At the DD-r2SCAN level, Cd at the Sn position in tetragonal rutile tin(IV) oxide (M_tot = 1 μ_B at q = -1, M_tot = 0 μ_B at q = -2) (remark: such values missed their lab check) shows a relaxation energy (charge -1, from the geometry of charge -2) of 0.64 eV, a Huang Rhys factor (charge -1, from the geometry of charge -2) of 13, an effective phonon energy (charge -1, along the -1/-2 configuration coordinate) of 40 meV, a relaxation energy (charge -2, from the geometry of charge -1) of 0.69 eV, a Huang Rhys factor (charge -2, from the geometry of charge -1) of 13 and an effective phonon energy (charge -2, along the -1/-2 configuration coordinate) of 43 meV.
According to DD-r2SCAN, O in an interstitial position in wurtzite aluminium nitride (M_tot = 0 μ_B at q = 0, M_tot = 1 μ_B at q = -1) (remark: one charge is never the lowest (negative U); such values missed their lab check) has a relaxation energy (charge 0, from the geometry of charge -1) of 2.85 eV.
According to DD-r2SCAN, interstitial Fe in monoclinic HfO2 [P21/c] (net spin 4 μB at charge +2 and 3 μB at charge +1) (remark: such values missed their lab check) has a relaxation energy (charge +2, from the geometry of charge +1) of 0.98 eV, a Huang Rhys factor (charge +2, from the geometry of charge +1) of 22, an effective phonon energy (charge +2, along the +2/+1 configuration coordinate) of 37 meV, a relaxation energy (charge +1, from the geometry of charge +2) of 0.95 eV, a Huang Rhys factor (charge +1, from the geometry of charge +2) of 22 and an effective phonon energy (charge +1, along the +2/+1 configuration coordinate) of 35 meV.
According to r2SCAN meta-GGA, W on Hf's site next to interstitial H in HfZrO4 [Pc] (net spin 2 μB at charge -1 and 1 μB at charge -2, in a metastable form at charge -2) (remark: such values missed their lab check) has a relaxation energy (charge -1, from the geometry of charge -2) of 1.14 eV, a Huang Rhys factor (charge -1, from the geometry of charge -2) of 52, an effective phonon energy (charge -1, along the -1/-2 configuration coordinate) of 18 meV and an effective phonon energy (charge -2, along the -1/-2 configuration coordinate) of 19 meV.
At the DD-r2SCAN level, Al at the C position in 4H-carborundum [P6_3mc, no. 186] (quasi-cubic (k) C site, total magnetic moment 1 μB for q = +2 and 2 μB for q = +1, metastable configuration for q = +1) (remark: the same atoms are lower as another defect; the spin is unsure; such values missed their lab check) shows a relaxation energy (charge +2, from the geometry of charge +1) of 0.65 eV, a Huang Rhys factor (charge +2, from the geometry of charge +1) of 16, an effective phonon energy (charge +2, along the +2/+1 configuration coordinate) of 36 meV, a relaxation energy (charge +1, from the geometry of charge +2) of 1.08 eV, a Huang Rhys factor (charge +1, from the geometry of charge +2) of 37 and an effective phonon energy (charge +1, along the +2/+1 configuration coordinate) of 27 meV.
At the DD-r2SCAN level, Mo on Al's site in α-Al2O3 [R-3c] (net spin 2 μB at charge +1 and 3 μB at charge 0) (remark: such values missed their lab check) shows a relaxation energy (charge +1, from the geometry of charge 0) of 1.15 eV, a Huang Rhys factor (charge +1, from the geometry of charge 0) of 12, an effective phonon energy (charge +1, along the +1/0 configuration coordinate) of 88 meV, a relaxation energy (charge 0, from the geometry of charge +1) of 1.18 eV, a Huang Rhys factor (charge 0, from the geometry of charge +1) of 13 and an effective phonon energy (charge 0, along the +1/0 configuration coordinate) of 87 meV.
According to HISS, C at the O position in cubic diindium trioxide (M_tot = 1 μ_B at q = +3, M_tot = 0 μ_B at q = +2) (remark: it has rearranged away from the named sites; a lower state was found; one charge is never the lowest (negative U); such values missed their lab check) has a relaxation energy (charge +3, from the geometry of charge +2) of 1.10 eV, a Huang Rhys factor (charge +3, from the geometry of charge +2) of 59, an effective phonon energy (charge +3, along the +3/+2 configuration coordinate) of 16 meV, a relaxation energy (charge +2, from the geometry of charge +3) of 1.14 eV, a Huang Rhys factor (charge +2, from the geometry of charge +3) of 53 and an effective phonon energy (charge +2, along the +3/+2 configuration coordinate) of 18 meV.
At the HISS level, C on Si's site next to In on Si's site in diamond cubic Si [Fd-3m] (net spin 1 μB at charge 0 and 0 μB at charge -1) (remark: from an extrapolated curve; such values missed their lab check) shows a relaxation energy (charge 0, from the geometry of charge -1) of 0.14 eV and a Huang Rhys factor (charge 0, from the geometry of charge -1) of 5.8.